harmonic transition-state theory on rev-vdW-DF2 predicts that the reaction Ti(N(CH3)2)2Cl2* → Ti(N(CH3)2)Cl2* + N(CH3)2* on Si-terminated C54-TiSi2(111) precovered with 13.9 H per nm² (simulation cell of 1.36 nm² in the surface plane) (remark: this method missed its lab check on clean surfaces' barriers; the surface itself rearranges; the layer rearranges into a higher form than its reference, and a lower one may exist; may include a further rebuilding of the surface; getting through the layer probably has a higher barrier; may be too fast, as any rise to the separated fragments isn't counted) has a lg(k_fwd/s⁻¹) at 200 °C of 5.3, a lg(k_fwd/s⁻¹) at 300 °C of 5.9, a lg(k_fwd/s⁻¹) at 400 °C of 6.3 and a log10 of the reactive sticking probability at 300 °C, assuming no blocking by the layer of -6.7. RPBE//rev-vdW-DF2 gives Ti(CH3)Cp2 adsorbed on Si/Ti-terminated Ti5Si3(0001) (remark: the same calculation in rev-vdW-DF2 missed its lab check; the program warned about an electronic state; an adsorbate's ring lies on the surface, and has nearly left its metal; some starts fell apart, so it may be short-lived) a reaction energy of formation from solid titanium, gaseous CH4 and gaseous H2 of 11.51 eV. ωB97X-D3(BJ) gives the reactant complex of the gas-phase ligand exchange TaH2Br3 + AlH3 → TaH3Br2 + AlH2Br (singlet) a Ta–Br separation for the bond that undergoes scission in the reaction of 2.43 Å, a Ta–Br Mayer BO (bond cleaved in the reaction) of 1.22, an Al–H separation for the bond that undergoes scission in the reaction of 1.72 Å, an Al–H Mayer BO (bond cleaved in the reaction) of 0.40, a Ta–H separation for the bond created by the reaction of 1.89 Å and a Mayer bond order for the tantalum–hydrogen bond established in the course of the reaction of 0.49. r²SCAN predicts that an isolated [110] nanowire with a diameter of 0.45 nm, made of ScAl in Pm-3m (wire stoichiometry Al2Sc2, 4 atoms in the 1D unit cell) (remark: magnetic here, unlike the bulk, perhaps spuriously; functionals differ widely on its moments) has a maximum atomic magnetic moment of 0.27 μ_B, a minimum local magnetic moment (negative if antiparallel to the largest) of -0.27 μ_B and a net total of the atom-resolved magnetic moments (4-atom cell) of 0.00 μ_B. LAK on r2SCAN geometries gives a hydroxyl's H at interstitial H (charge +1) in amorphous In-Ga-Zn oxide (In:Ga:Zn = 1:3:2) (remark: such values missed their lab check, which had only other elements; a learned potential made the glass; some sites include a lasting rearrangement of the glass) an average absolute value of C_Q(²H) across the 3 O–H sites whose O has 1 Ga and 2 Zn bonded neighbors of 0.198 MHz, an average absolute value of C_Q(²H) across the 6 O–H sites whose O has 1 In and 1 Ga bonded neighbors of 0.241 MHz, a size of the quadrupole coupling C_Q of ²H (mean over the 4 sites where its O is bonded to 1 In, 1 Ga and 1 Zn) of 0.260 MHz, an average absolute value of C_Q(²H) across the 3 O–H sites whose O has 1 In and 1 Zn bonded neighbors of 0.246 MHz and an average absolute value of C_Q(²H) across the 5 O–H sites whose O has 1 In and 2 Zn bonded neighbors of 0.255 MHz. ωB97X-D3(BJ) gives the ligand-exchange pathway from Sn(CH3)4 + SiCl(CH3)3 to Sn(CH3)3Cl + Si(CH3)4 in the gas phase a distance between the newly bonded Sn and Cl atoms in the first product of 2.35 Å, a MBO(Sn–Cl) for the new bond in the first product of 0.91, a Hirshfeld atomic charge of tin in product 1 of 0.54 e, a Si–C internuclear separation for the new bond in the second-listed product of 1.88 Å, a Mayer's bond order for the new silicon-carbon bond in the second-listed product of 1.12 and a Hirshfeld charge of the silicon atom in the second product of 0.39 e. DD-PBE0 on HSE06 geometries gives a Ga substitutional on Zr complexed with a Cl substitutional on O in monoclinic ZrO2 (charge -1, spin 1/2, on the O site with 3 Zr at a mean 2.09 Å, about C1 symmetry, nucleus: Zr with 7 O at 2.05 to 2.30 Å, 3.29 Å from the atom with the most spin) (remark: this charge is never the stable one) a net spin within the atom's Voronoi cell of 0.041 electrons. r²SCAN predicts that Ni on In's site in zinc-blende InP in F-43m (in its lowest form at each charge) has a defect relaxation volume in charge state -1 at E_F = E_VBM of -19.5 Å3, a relaxation volume for q = -1, E_F at the CBM of -33.2 Å3, a formation energy shift per percent of tensile biaxial (001) strain, q = -1, at E_F = E_V of 75 meV/%, a dE_f/dε for uniaxial stress ∥ [110] (ε > 0 in tension, q = -1, E_F = E_VBM, min. over orientations) of 23 meV/% and a maximum strain derivative of the defect formation energy over orientations, uniaxial tension along [110], charge state -1, Fermi level at the VBM of 52 meV/%.